Task: estimate the transition-state theory on r2SCAN+rVV10 result for one He atom in borophosphosilicate glass (Si<sub>28</sub>B<sub>6</sub>P<sub>4</sub>O<sub>75</sub>, B:P:Si = 3:2:14) (at the bottleneck of one simulation cell, in a ring of 5 Si, 1 B, 1 P and 7 O atoms, centered 2.16 Å from the nearest atom of the unperturbed glass, shortest contact He–O 2.31 Å) (remark: not checked against measurements; the glass is a bond-switching model; uncertain by an order of magnitude or more; a real film may be far more permeable).
Answer: log₁₀[P/(mol m⁻¹ s⁻¹ Pa⁻¹)] (that cell, dilute gas, 25 °C) -16.1, log₁₀[P/(mol m⁻¹ s⁻¹ Pa⁻¹)] (that cell, dilute gas, 200 °C) -14.9, log₁₀[P/(mol m⁻¹ s⁻¹ Pa⁻¹)] (that cell, dilute gas, 400 °C) -14.2 and log₁₀[P/(mol m⁻¹ s⁻¹ Pa⁻¹)] (that cell, dilute gas, 900 °C) -13.5

Q: What does transition-state theory on r2SCAN+rVV10 give for one CH4 molecule in Si<sub>4</sub>O<sub>5</sub>N<sub>2</sub> in non-crystalline form (in the ring of 6 Si, 3 N and 3 O forming one cell's limiting constriction, whose centre lies 1.97 Å from the nearest atom of the undistorted network, shortest contact 1.89 Å for H···O) (remark: not checked against measurements; a learned potential made the glass; uncertain by an order of magnitude or more; a real film may be far more permeable)?
A: The log₁₀[P/(mol m⁻¹ s⁻¹ Pa⁻¹)] (that cell, dilute gas, 25 °C) is -57.0, the log₁₀[P/(mol m⁻¹ s⁻¹ Pa⁻¹)] (that cell, dilute gas, 200 °C) is -41.6, the log₁₀[P/(mol m⁻¹ s⁻¹ Pa⁻¹)] (that cell, dilute gas, 400 °C) is -33.7 and the log₁₀[P/(mol m⁻¹ s⁻¹ Pa⁻¹)] (that cell, dilute gas, 900 °C) is -25.6.